First-principles data

gas-phase reaction CH3CH2OH + Si(O)(OSiH3)2 → Si(OH)(OSiH3)2(OCH2CH3), second reactant: a molecular model of a silanone, which is an Si=O; surface modeled: silica
functional: ωB97X-D3(BJ)
H-O distance (broken bond, in the product): 2.74 Å
H-O Mayer bond order (broken bond, in the product): 0.00
H-O distance (new bond in the product): 0.96 Å
H-O Mayer bond order (new bond in the product): 0.93
Si-O distance (new bond in the product): 1.63 Å
Si-O Mayer bond order (new bond in the product): 1.24

gas-phase reactant complex for Mo(CO)5 + SiF(OH)(OSiH3)2 → MoH(OSiF(OSiH3)2)(CO)5, singlet; second reactant: a molecular model of a silanol beside a fluoride; surface modeled: silica
functional: ωB97X-D3(BJ)
H-O distance (bond that the reaction breaks): 0.96 Å
H-O Mayer bond order (bond that the reaction breaks): 0.91
Mo-H distance (bond that the reaction forms): 2.90 Å
Mo-H Mayer bond order (bond that the reaction forms): 0.00
Mo-O distance (bond that the reaction forms): 2.34 Å
Mo-O Mayer bond order (bond that the reaction forms): 0.17

reactant complex of the gas-phase protolysis Pt(acac)2 + HCOOH → Pt(HCOO)(acac) + Hacac, singlet; Hacac: acetylacetone (enol), acac: acetylacetonate
functional: ωB97X-D3(BJ)
H-O distance (bond that the reaction forms): 1.85 Å
H-O Mayer bond order (bond that the reaction forms): 0.04

reactant complex of the gas-phase reaction Ru(C2H5)Cp(CO) + B(OH)(OSiH3)2 → RuH(OB(OSiH3)2)(C2H5)Cp(CO), singlet; second reactant: a molecular model of boron's hydroxyl; surface modeled: silica
functional: ωB97X-D3(BJ)
H-O distance (bond that the reaction breaks): 0.98 Å
H-O Mayer bond order (bond that the reaction breaks): 0.86
Ru-H distance (bond that the reaction forms): 2.56 Å
Ru-H Mayer bond order (bond that the reaction forms): 0.03
Ru-O distance (bond that the reaction forms): 3.53 Å
Ru-O Mayer bond order (bond that the reaction forms): 0.00

gas-phase reaction MoOF4 + Si(OH)(CH3)(OSiH3)2 → Mo(OSi(CH3)(OSiH3)2)(OH)F4, second reactant: a molecular model of a silanol beside a methyl; surface modeled: a low-k organosilicate
functional: ωB97X-D3(BJ)
H-O distance (broken bond, in the product): 4.10 Å
H-O Mayer bond order (broken bond, in the product): 0.00
Mo-O distance (new bond in the product): 1.80 Å
Mo-O Mayer bond order (new bond in the product): 1.14
H-O distance (new bond in the product): 0.97 Å
H-O Mayer bond order (new bond in the product): 0.93

reactant complex of the gas-phase protolysis Rh(acac)(cod) + HCl → Rh(cod)Cl + Hacac, singlet; Hacac: acetylacetone (enol), acac: acetylacetonate, cod: 1,5-cyclooctadiene
functional: ωB97X-D3(BJ)
H-O distance (bond that the reaction forms): 1.70 Å
H-O Mayer bond order (bond that the reaction forms): 0.07

transition state of the gas-phase reaction CoCp(CO) + SiH3OH → CoH(OSiH3)Cp(CO), singlet path; second reactant: a molecular model of a lone silanol, in its smallest model; surface modeled: silica
functional: ωB97X-D3(BJ)
H-O distance (breaking bond): 1.40 Å
H-O Mayer bond order (breaking bond): 0.24
Co-H distance (forming bond): 1.47 Å
Co-H Mayer bond order (forming bond): 0.63
Co-O distance (forming bond): 1.93 Å
Co-O Mayer bond order (forming bond): 0.56

the product complex of the gas-phase protolysis Pt(acac)2 + HI → Pt(acac)I + Hacac, singlet; Hacac: acetylacetone (enol), acac: acetylacetonate
functional: ωB97X-D3(BJ)
H-O distance (bond that the reaction forms): 0.99 Å
H-O Mayer bond order (bond that the reaction forms): 0.91

transition state of the gas-phase protolysis Ni(acac)2 + N2H4 → Ni(NH2NH)(acac) + Hacac, singlet path, step 1 of 2; Hacac: acetylacetone (enol), acac: acetylacetonate
functional: ωB97X-D3(BJ)
remark: spin-contaminated
H-O distance (bond that the reaction forms): 1.91 Å
H-O Mayer bond order (bond that the reaction forms): 0.07

encounter complex in the gas-phase addition reaction of MoOCl3 with H2O yielding Mo(OH)2Cl3, doublet state
functional: ωB97X-D3(BJ)
H-O distance (bond that the reaction breaks): 0.97 Å
H-O Mayer bond order (bond that the reaction breaks): 0.94
Mo-O distance (bond that the reaction forms): 2.20 Å
Mo-O Mayer bond order (bond that the reaction forms): 0.36
H-O distance (bond that the reaction forms): 3.57 Å
H-O Mayer bond order (bond that the reaction forms): 0.00

transition state of the gas-phase reaction Hf(CH3CH(CH3)O)4 + SiH3OH → Hf(CH3CH(CH3)O)3(OSiH3) + CH3CH(CH3)OH, singlet path; second reactant: a molecular model of a lone silanol, in its smallest model; surface modeled: silica
functional: ωB97X-D3(BJ)
H-O distance (forming bond): 1.23 Å
H-O Mayer bond order (forming bond): 0.43

saddle point on the gas-phase reaction path from Si(CH3)3(OCH3) + SiH(OSiH3)3 to Si(CH3)3(Si(OSiH3)3) + CH3OH, singlet path; second reactant: a molecular model of a hydride; surface modeled: silica
functional: ωB97X-D3(BJ)
H-O distance (forming bond): 1.01 Å
H-O Mayer bond order (forming bond): 0.76